Computed values

Formula  Space group  Theory  Result
Co7Au  Fm-3m  MACE-MPA-0 (machine-learned potential)  average volume per atom 11.9 Å³/atom
BaNiCu2  R-3m  SevenNet-0 (machine-learned potential)  lowest zone-centre optic mode frequency (negative when imaginary) 45.67 cm^-1
Y2ZrInO  P4/mmm  HSEsol+SOC  calculated band gap E_g 0.00 eV
In3Al3As5Sb  Cm  optB88-vdW  direction-averaged hole mass m_h (harmonic mean) 0.096 m_0